First-principles data

We ran r2SCAN+rVV10//rev-vdW-DF2 on decomposition of adsorbed CH₂C to adsorbed CH₂ and adsorbed atomic carbon on Al-terminated Ni₂Al₃(10-11) (remark: not checked against measurements) and found that its reaction energy at infinite separation of the adsorbed species is -0.45 eV. We ran rev-vdW-DF2//r2SCAN+rVV10 on the reaction C2H5* → H* + C2H4(g) (β-hydride elimination; the group's β H atom goes to the As atom that bore the alkyl) at the two atoms of one dimer (As-C2H5 and bare As) on otherwise clean AlAs(001)-c(4×4)β (the dimer is the middle one of its block, 1.28 nm² cell) (remark: not checked against measurements; other bonds change too; the surface rearranged as it relaxed) and found that its reaction energy including product desorption is 1.44 eV, its surface reaction energy excluding product desorption is 1.23 eV and its E_des (product) is 0.21 eV. We ran rev-vdW-DF2 on the reaction SiCH3* + H* → CH4* + Si* on Ni/Si-terminated NiSi(010) (axes b < a < c) (remark: not checked against measurements) and found that its reaction energy at infinite separation of the adsorbed species is 0.57 eV. We ran HSE06-D3(BJ)//r2SCAN+rVV10 on the etch step *NH + HF(g) → F (held as an anion, near the surface but with no covalent bond to it) + *NH-H (HF splitting its H-F bond) on GaN(10-10), with one NH2 on each top Ga and one H on each top N (0.99 nm² cell) (remark: not checked against measurements; other bonds change too) and found that its reaction energy from separated reactants to product is -1.09 eV. We ran RPBE//rev-vdW-DF2 on CHOH* → CH* + OH* on CH₃C-precovered Ir(111) (5.8 CH₃C/nm²) (in-plane cell area 1.03 nm²) (remark: not checked against measurements) and found that its reaction energy at infinite separation of the adsorbed species is -0.04 eV. We ran rev-vdW-DF2 on the reaction Rh(acac)(cod)* → Rh(cod)* + acac* on Rh(211) (acac: acetylacetonate, cod: 1,5-cyclooctadiene) (remark: this method puts whole depositions too far uphill) and found that its reaction energy at infinite separation of the adsorbed species is -0.76 eV. When the reaction As-As + HCl → As-Cl + H-As of one molecule with one As-As bond in amorphous-phase As₂Se₃ (on average for 3 bonds taken as representative) is calculated with rev-vdW-DF2 on r2SCAN+rVV10 geometries (remark: the same calculation in r2SCAN+rVV10 missed its lab check on reaction energies; a learned potential made the glass; many such bonds gave no path; at some sites the attacked bond doesn't fully break), the energy of reaction from the separated gas molecule and glass, negative when energetically favored is 0.22 eV. When CH₂CHCH₂_ads → CH₂CHCH_ads + H_ads on aluminum-terminated NiAl(100) is calculated with RPBE//rev-vdW-DF2 (remark: not checked against measurements), the reaction energy at infinite separation of the adsorbed species is 0.08 eV. When SiH₂Br₂_ads → SiH₂Br_ads + Br_ads on silicon-terminated Mo₅Si₃(110) is calculated with r2SCAN+rVV10//rev-vdW-DF2 (remark: not checked against measurements), the reaction energy at infinite separation of the adsorbed species is -1.08 eV. When the dissociation of adsorbed RuF₂ into adsorbed RuF and F on the Al/Ru-terminated RuAl(110) surface is calculated with RPBE//rev-vdW-DF2 (remark: this method puts whole depositions too far uphill), the reaction energy at infinite separation of the adsorbed species is -0.23 eV. We ran RPBE//r2SCAN+rVV10 on the etch step (*Ge)(*GeH)GeI2 + I2(g) → (*Ge)GeI3 + *GeHI (I2 breaking the Ge-Ge chain bond; once the site has reacted with 1 HI) on Ge(110), with one H on each top Ge atom (1.36 nm² cell) (remark: not checked against measurements; other bonds change too) and found that its reaction energy from the separated reactants to the product is -1.05 eV. We ran PBE0-D3(BJ) on r2SCAN+rVV10 geometries on the reaction Si-O + NH3 → Si-NH2 + H-O of one molecule with one Si-O bond in amorphous TiSi2O6 (at one 1.61 Å bond picked as typical, with the attacked Si bonded to 4 O, and the leaving O to 2 Si at an angle of 134° to the bond) (remark: the same calculation in r2SCAN+rVV10 missed its lab check on reaction energies; a learned potential made the glass; other bonds change too; the search is unsure in glasses with a metal; the attacked bond doesn't fully break; counted from a lower form of the glass) and found that its energy of reaction from the separated gas molecule and glass, negative when energetically favored is 0.93 eV. When the dissociation of CH₃CH(CH₂)CH₃* into CH₃C(CH₂)CH₃* and H* on the Al-terminated Al₃Ta(110) surface precovered with 17.2 Al atoms/nm² (in-plane cell area 1.4 nm²) is calculated with rev-vdW-DF2 (remark: not checked against measurements; the surface itself rearranges), the reaction energy at infinite separation of the adsorbed species is 0.38 eV. We ran rev-vdW-DF2 on the reaction Al(acac)I* → Al(acac)* + I* on Al/Cu-terminated θ-CuAl2(101) (acac: acetylacetonate) (remark: this method puts whole depositions too far uphill) and found that its reaction energy at infinite separation of the adsorbed species is 0.37 eV. When the surface reaction SiH₄* → SiH₃* + H* over PtSi(011), Si-terminated, axes b < a < c, with a preadsorbed Cl density of 6.3 per nm² (in-plane cell area 1.58 nm²) is calculated with rev-vdW-DF2 (remark: not checked against measurements; the surface itself rearranges), the reaction energy at infinite separation of the adsorbed species is -0.15 eV. We ran r2SCAN+rVV10//rev-vdW-DF2 on Si(CH₃)₃* → Si(CH₃)₂* + CH₃* on Pt(111) (remark: not checked against measurements) and found that its reaction energy at infinite separation of the adsorbed species is -0.69 eV. When the reaction Si-O + HCl → Si-Cl + H-O of one molecule with one Si-O bond in amorphous-phase Zn₂SiO₄ (for a representative 1.65 Å bond between the Si under attack (bound to 4 O) and the leaving-group O (bound to 1 Si and 2 Zn, at 117° and 134° to the bond)) is calculated with r2SCAN+rVV10 (remark: this method missed its lab check on reaction energies; a learned potential made the glass; other bonds change too; the search is unsure in glasses with a metal; the molecule splits at another bond first; the attacked bond doesn't fully break), the energy of reaction from the separated gas molecule and glass, negative when energetically favored is 2.23 eV. When the reaction O-SnI3* + H2O → O-SnI2(OH)* + HI (co-reactant's ligand exchange; following O-H* + SnI4 → O-SnI3* + HI; the grafted Sn is bonded to two O of the surface; one surface proton has also moved) on hydroxylated ZnO (wurtzite) (0001), 5.6 bridging OH/nm^2 (A = 1.08 nm² per surface cell) is calculated with RPBE//r2SCAN+rVV10 (remark: not checked against measurements; other bonds change too; the polar slab has an unscreened field), the E_rxn (separated products vs. separated reactants) is 1.21 eV, the product-complex energy relative to the separated reactants (products adsorbed, not yet desorbed) is 1.25 eV and the E_des (product) is -0.04 eV. When the reaction Al(iPr-amd)(CH3)* → Al(iPr-amd)* + CH3* on Al/Cu-terminated η2-CuAl(001) (axes b < c < a) (iPr-amd: N,N'-diisopropylacetamidinate) is calculated with optB88-vdW//rev-vdW-DF2 (remark: this method puts whole depositions too far uphill), the reaction energy at infinite separation of the adsorbed species is 0.70 eV. When the dissociation of adsorbed CH₃CH(CH₂)O into adsorbed CH₃CHCH₂ and O on the Si/Ti-terminated Ti₅Si₃(0001) surface is calculated with RPBE//rev-vdW-DF2 (remark: not checked against measurements; the program warned about an electronic state; an adsorbed atom has sunk below the surface), the reaction energy at infinite separation of the adsorbed species is -2.16 eV. We ran rev-vdW-DF2//r2SCAN+rVV10 on the etch step (*O)3SiCl + HCl(g) + H2O(g) → (*O)2SiCl2 + *OH + H2O(g) (HCl breaking the Si-O back bond, with H2O as the proton's relay) on α-cristobalite SiO2(101) with 4.9 single silanols per nm² (1.63 nm² cell) (remark: not checked against measurements) and found that its energy of reaction for infinitely separated reactants and products is 0.95 eV, its energy of the separated products relative to the separated reactants for the best site found is 0.11 eV and its adsorbed product complex energy with respect to the isolated reactants is 0.60 eV. When the reaction Ta(HN(CH3)2)(N(CH3)2)2(NH)* → Ta(N(CH3)2)2(NH)* + HN(CH3)2* on N-terminated ε-TaN(10-11) is calculated with RPBE//rev-vdW-DF2 (remark: this method puts whole depositions too far uphill), the reaction energy at infinite separation of the adsorbed species is -1.27 eV. When SiI₂N(C(CH₃)(NCH(CH₃)₂))(CH(CH₃)₂)* → SiIN(C(CH₃)(NCH(CH₃)₂))(CH(CH₃)₂)* + I* on the Co/Si-terminated CoSi₂(110) surface is calculated with optB88-vdW//rev-vdW-DF2 (remark: not checked against measurements), the reaction energy at infinite separation of the adsorbed species is -0.18 eV. We ran rev-vdW-DF2 on the surface reaction HCN(ads) → CH(ads) + N(ads) on CoAl(110) (Al/Co termination, Al precoverage 14.3 nm⁻²) (in-plane cell area 0.91 nm²) (remark: not checked against measurements; the surface itself rearranges) and found that its reaction energy at infinite separation of the adsorbed species is -1.63 eV.